Computed values

Formula	Symmetry	Case	Theory	Remark	Result
CsCl-type caesium bromide	-	at a pressure of 1.5 GPa	r2SCAN+D3(BJ)	-	V/N 37 Å³/atom
colquiriite-type CaCrF6Li	-	-	PBE+U	-	largest single-site spin moment (m_max) 2.910 Bohr magnetons
HfO6PbSr2	P4/m	-	TPSS	-	calculated electronic band gap 1.4 eV
B3CoHf3Ru2	Amm2	biaxially strained by -1% in the (100) plane	MACE-MPA-0 (machine-learned potential)	-	strain energy Es 3.067 meV per atom; average in-plane normal stress (+ tensile, − compressive) -3.874 GPa
Ga2O7V2	Fd-3m	-	PBE+U	-	enthalpy of formation -2.1 eV/atom
InKSe2	I-42d	-	DFT (PBE)	-	reciprocal of the direction-averaged inverse hole effective mass 0.660 m_0
MnNbAs2	P-3m1	on the lattice of MnNbSb2	DFT (PBEsol)	-	magnetic moment per atom 1.0 μ_B/atom
indium(II) selenide (InSe)	-	ultrathin sheet	HSE06@PBE	-	calculated electronic band gap 2.0 eV
BGaSb2	P-4m2	-	SevenNet-0+D3(BJ) (machine-learned potential)	without LO-TO splitting	highest Γ-point phonon frequency 536 1/cm
marcasite-type FeSe2	Pnnm	-	DFT (r2SCAN)	-	polycrystalline shear modulus in the Voigt-Reuss-Hill approximation 102.0 GPa; aggregate Young's modulus Y (VRH) 240.5 GPa; isotropic Poisson ratio (VRH) 0.179; aggregate compressional wave velocity VP 6.023 km/s; isotropic aggregate VS 3.765 km/s
C2GeTi4Zn	P-6m2	-	PET-MAD-S 1.6 (machine-learned potential)	-	lowest zone-centre optic mode frequency (negative when imaginary) 90.85 1/cm
Cu4ScY3	Im-3m	biaxially strained by -1.5% in the (001) plane	DFT (PBE)	-	calculated electronic band gap 0.0 eV
GaO3Sc	R32	R32 ordering, 12% unlike pairs	MACE-MPA-0 (machine-learned potential)	-	enthalpy of formation -2.8 eV/atom
trigonal kalsilite (AlKO4Si)	-	-	DFT-LDA	-	calculated electronic band gap 4.4 eV
diindium selenide (In2Se)	I4/mmm	lattice parameters set to Ag2Se values	DFT (PBE)	-	calculated electronic band gap 0.0 eV
Pb2ZrTiO6	P4mm	+2.4% biaxial strain in the (110) plane	AM05	doubtful	me* 0.73 m_0